Computed values

| Crystal | Space group | Case | Method | Remark | Result |
|---|---|---|---|---|---|
| A15 Nb3Sn | Pm-3n | -0.8% uniaxial strain along [001] | r2SCAN-L | - | density of states within about 0.2 eV of the Fermi energy 1.387 states/eV per atom |
| YZnP | P-6m2 | on the lattice of YCuP | DFT (r2SCAN) | - | density of states within about 0.2 eV of the Fermi energy 0.121 states/eV per atom; direction-averaged ρλ 70.64 10⁻¹⁶ Ω m²; ρλ figure of merit for basal-plane transport 71.34 10⁻¹⁶ Ω m² |
| LaScP | I4/mmm, tetragonal | - | M06-SX | - | density of states within about 0.2 eV of the Fermi energy 0.515 states/eV per atom |
| W<sub>3</sub>MoAl<sub>2</sub>C<sub>2</sub> | P3m1, trigonal | - | HSE03 | - | density of states within about 0.2 eV of the Fermi energy 0.460 states/eV per atom |
| ZrAuCu | I4mm, tetragonal | - | MS-B86bl | - | density of states within about 0.2 eV of the Fermi energy 0.517 states/eV per atom; average v<sub>F</sub> 2.293 10⁵ m/s |
| Zr3NiO | Cmcm | - | DFT (LDA) | - | density of states within about 0.2 eV of the Fermi energy 0.690 states/eV per atom |
| Y<sub>4</sub>AsSbBi<sub>2</sub> | P2/m, monoclinic | same cell size and shape as Sc<sub>4</sub>AsSbBi<sub>2</sub> | DFT (LDA) | - | density of states within about 0.2 eV of the Fermi energy 0.158 states/eV per atom |
| ZrTiW4 | F-43m | - | OFR2 | - | density of states within about 0.2 eV of the Fermi energy 0.438 states/eV per atom |
| ScTiAuGa | P4mm, tetragonal | - | DFT (r2SCAN) | - | density of states within about 0.2 eV of the Fermi energy 0.835 states/eV per atom; average v<sub>F</sub> 3.052 10⁵ m/s; isotropically averaged Drude plasma energy 3.865 eV; in-plane Drude plasma frequency 4.144 eV; c-axis Drude plasma frequency 3.238 eV; direction-averaged ρλ 12.24 10⁻¹⁶ Ω m² |
| V<sub>2</sub>IrC | R-3m, rhombohedral | - | DFT (r2SCAN) | - | density of states within about 0.2 eV of the Fermi energy 0.692 states/eV per atom; average v<sub>F</sub> 3.626 10⁵ m/s; isotropically averaged Drude plasma energy 5.362 eV; in-plane Drude plasma frequency 6.218 eV; c-axis Drude plasma frequency 2.986 eV; direction-averaged ρλ 7.744 10⁻¹⁶ Ω m² |
| Ta6AgSn | Pm-3 | - | TPSS | doubtful: the average over energy may be far from the value at the Fermi level itself, and can even change the other way | density of states within about 0.2 eV of the Fermi energy 1.426 states/eV per atom |
| NbV<sub>2</sub>Mo | F-43m, cubic | - | DFT-PBEsol | - | density of states within about 0.2 eV of the Fermi energy 1.311 states/eV per atom; average v<sub>F</sub> 4.323 10⁵ m/s; shear modulus (VRH average) 38.13 GPa; polycrystalline Young's modulus (Hill) 107.8 GPa; elastic constant C<sub>11</sub> 311.4 GPa; elastic constant C<sub>12</sub> 157.7 GPa |